DFT results

## an O vacancy holding one H in amorphous In-Ga-Zn oxide (In:Ga:Zn = 2:1:2), mean over sites
HSE06 (relaxed in HSE06) results
remark: a learned potential made the glass; not checked against measurements; in r2SCAN it would probably ionise first at some sites
lowest Eb, metal-bound H → OH, single hop, charge +1: 1.27 eV

## the reaction cyclo[CH(SiI3)CHCHCHCH]* → cyclo[CH(SiI2)CHCHCHCH]* + I* on Si-terminated CoSi2(111)
rev-vdW-DF2 results
Si–I distance in the transition state, breaking bond: 2.87 angstrom
magnitude of the imaginary frequency at the transition state in the rigid-slab approximation: 30 cm-1
net Bader charge on the adsorbate in the activated complex: -0.45 e
zero-point vibrational energy correction to the forward reaction barrier: -0.03 eV

## zinc-blende boron phosphide, point defect F_{i}, charge state +1
r²SCAN results
remark: rough, as an atom is too loosely held to be harmonic; its structure depends on the supercell's size
F–B stretching force constant for the nearest B atom: 7.8 eV/Å²
F–P stretching force constant for the nearest P atom: 12.0 eV/Å²
radial F–P force constant kr (2nd closest neighbouring P atom): 5.4 eV/Å²
radial F–B force constant kr (2nd closest neighbouring B atom): 4.2 eV/Å²
F–B stretching force constant for the 3rd nearest B atom: 3.1 eV/Å²

## hydrogen interstitial (H_i) in amorphous InGaZnO4, averaged over sites
HISS results
remark: a learned potential made the glass; not checked against measurements
lowest barrier for a single proton hop to another O in the +1 charge state: 0.76 eV

## amorphous Al2O3 with 7.2 OH per 100 Å² of surface, reaction RuCp2 → Ru(C5H5)* + C5H5* (RuCp2 = bis(cyclopentadienyl)ruthenium), lateral cell area: 1.11 nm²
optB88-vdW//r²SCAN+rVV10 results
remark: r2SCAN+rVV10 missed its lab check on barriers; a higher saddle may lie on the way; one patch of a glass that a learned potential made; the saddle covers only part of the step; the saddle may be that of another motion; the slab has a lower form
Ea from the adsorbed state: 3.32 eV
transition-state energy relative to the separated reactants: 2.30 eV

## BF3 on a Si(100)-(2×1) slab whose dimer atoms each carry one F, molecular adsorption, coverage 0.85 nm⁻²
r²SCAN+rVV10 results
substrate deformation energy E_def,sub: 0.07 eV
distortion energy of the adsorbate, E_dist,ads: 0.02 eV
interaction energy between the deformed adsorbate and the deformed surface: -0.52 eV
Ec^nl contribution to E_ads: -0.22 eV
ΔZPVE upon adsorption: 0.02 eV
highest adsorbate harmonic frequency: 1485 cm-1

## gas-phase dissociative ionization e⁻ + IrMeF → IrMe + F⁺ + 2 e⁻
CCSD(T)//ωB97X-D3(BJ) results
remark: not checked against measurements; a ground state's spin is unsure
thermochemical threshold at 0 K: 21.39 eV

## diamond (carbon), migration of the nitrogen interstitial, path: the lowest for long-range travel, charge 0
r²SCAN results
remark: this method missed its lab check
activation volume for migration (positive when the barrier increases with pressure): 0.1 Å^3
strain derivative of the migration barrier for biaxial strain in the (001) plane (tensile positive), minimum over orientations: -105 meV/%
biaxial strain sensitivity of the activation energy for migration, (001) plane, tension positive, signed maximum over orientations: 160 meV/%
lowest (signed) strain coefficient of the migration energy among orientations, under uniaxial tension along [110]: -189 meV/%
upper limit over orientations of the slope of hopping barrier versus tensile strain, uniaxial loading along [110]: 185 meV/%

## gaseous SH(NEt2), name: (diethylamido)hydridosulfur
ωB97M-V without VV10//ωB97X-D3(BJ) results
remark: not checked against measurements
mean static electronic polarizability ⟨α⟩: 12.3 Å^3

## SiO2/GaN stack with interfaces on the polar GaN faces, interstitial H (charge -1; 4.0 Å into the amorphous SiO2 from the interface at the N face (000-1) of GaN; nearest its centre are H at 0.0 Å, Ga at 1.5 Å and O at 2.6 Å) in a stack
PBEsol on HSE06 geometries results
remark: atoms' shifts narrowly missed their lab check; one small model of the interface; atoms move off their sites
initial-state shift in the 2p binding energy of one gallium atom caused by the defect centered 1.5 Å away: -1.09 eV
initial-state shift in the 1s binding energy of one oxygen atom caused by the defect centered 2.6 Å away: -0.14 eV
initial-state shift in the 1s binding energy of one oxygen atom caused by the defect centered 2.7 Å away: -0.71 eV
initial-state O 1s BE shift due to the defect for the atom with the lower of 2 distinct values 2.9 Å from its center: -0.69 eV
defect-induced initial-state O 1s binding-energy shift for one atom 2.9 Å from the defect center (higher-valued of 2 site types at that distance): -0.11 eV
initial-state O 1s BE shift due to the defect for the atom with the lower of 2 distinct values 3.0 Å from its center: -0.85 eV

## methyl-terminated amorphous SiO2 with residual OH (2.8 Si-CH3 and 1.4 OH per nm²), a model of SiOCH, inhibitor layer of hexafluoroacetylacetone (enol) (bound by Hhfac + OH* → C5HO2F6* + H2O), lateral cell area: 1.45 nm²
r²SCAN+rVV10 results
remark: this method missed its lab check on layers' densities and losses; another form might fill its gaps; one patch of a glass that a learned potential made; the slab may have a lower form; this layer may not form
saturation coverage θ_sat (filled until no sites remain or further molecules gain over 0.6 eV less than the first): 0.7 molecules per nm²

## SiHN(C(CH3)(NCH3))(CH3)(ads) on Ir(111)
rev-vdW-DF2 results
remark: this method missed its lab check
formation energy relative to CH4(g), NH3(g), SiH4(g) and H2(g): 0.84 eV